Q: What does r2SCAN+rVV10 give for a neutral Zn-on-Sr antisite in WZnSrBaO6 (#216) (40-site supercell, all Δμ = 0 relative to the elemental phases) (remark: doubtful: the cell's symmetry or starting geometry may have kept it from a lower structure)?
A: The formation energy E_f is 7.51 eV.

Task: estimate the DFT (r2SCAN) result for a neutral missing F atom (site 3 of 3) in Cu2K3F7 (#139) (24-site supercell, all Δμ = 0 relative to the elemental phases).
Answer: formation energy E_f 3.56 eV

Q: What does DFT (r2SCAN) give for a neutral Ge vacancy (site 1 of 2) in Pt2GeSi (Pmc21) (32-atom cell, from the pure elements)?
A: The formation energy E_f is 0.82 eV.

Q: What does r2SCAN+D4 give for a neutral missing Al atom (next to 8 Ag and 4 Al) in Al5Ag6 (#8) (33-atom cell, Al-rich growth conditions) (remark: doubtful: it includes the strain energy of another functional's geometry)?
A: The formation energy E_f is 0.67 eV.

Q: What does hybrid DFT (HSE06) give for a neutral missing Al atom in AlZnY2 (#225) (32-site supercell, all Δμ = 0 relative to the elemental phases) (remark: doubtful: it includes the strain energy of another functional's geometry)?
A: The formation energy E_f is 2.07 eV.

Q: What does DFT (r2SCAN) give for a neutral missing Co atom in Al4PtCo2Ru (#65) (32-site supercell, all Δμ = 0 relative to the elemental phases) (remark: doubtful)?
A: The formation energy E_f is 0.76 eV.

Task: estimate the DFT (r2SCAN) result for a neutral Ge-on-Si antisite (site 2 of 4) in ordered Sn0.25Si0.25Ge0.5 (#8) (32-site supercell, all Δμ = 0 relative to the elemental phases).
Answer: formation energy E_f -0.06 eV

Task: estimate the MACE-MPA-0 (machine-learned potential) result for a neutral C interstitial in Nb4Rh (R-3m) (35-atom cell, Nb-rich).
Answer: formation energy E_f 0.07 eV

Task: estimate the DFT (LDA) result for a neutral Br vacancy in RbScHgBr6 (P312) (27-atom cell, from the pure elements) (remark: doubtful: it includes the strain energy of another functional's geometry).
Answer: formation energy E_f 3.18 eV

Task: estimate the DFT (r2SCAN) result for a neutral Hf-on-vanadium antisite (site 2 of 2) in Ga6V6Hf (#71) (26-site supercell, all Δμ = 0 relative to the elemental phases).
Answer: formation energy E_f 0.92 eV

Task: estimate the DFT (r2SCAN) result for a neutral missing N atom (site 6 of 8) in AlGaIn6N8 (#6) (32-site supercell, all Δμ = 0 relative to the elemental phases).
Answer: formation energy E_f 1.75 eV

Q: What does hybrid DFT (HSE06) give for a neutral native Sb interstitial in Au2NiSb6 (#162) (27-site supercell, all Δμ = 0 relative to the elemental phases) (remark: doubtful: it includes the strain energy of another functional's geometry)?
A: The formation energy E_f is 0.99 eV.

Task: estimate the hybrid DFT (HSE06) result for the neutral N interstitial in ZnCu14Au (#38) (48-site supercell, all Δμ = 0 relative to the elemental phases) (remark: doubtful: it includes the strain energy of another functional's geometry).
Answer: formation energy E_f 2.25 eV

Q: What does DFT (r2SCAN) give for a neutral missing Ta atom (next to 5 As, 3 P and 3 Ta) in MoTa3As4P4 (#8) (36-site supercell, all Δμ = 0 relative to the elemental phases)?
A: The formation energy E_f is 4.77 eV.

Q: What does PET-OMat-S (machine-learned potential) give for a neutral Mg-on-S antisite (next to 3 Mg and 3 Pb) in Pb3MgS4 (#166) (32-site supercell, all Δμ = 0 relative to the elemental phases)?
A: The formation energy E_f is 2.90 eV.

Task: estimate the HSE06+D3(BJ) result for a neutral Se-on-Sn antisite (site 2 of 2) in Sn2Ti2TaSe10 (#156) (45-site supercell, all Δμ = 0 relative to the elemental phases) (remark: doubtful: it includes the strain energy of another functional's geometry).
Answer: formation energy E_f 1.95 eV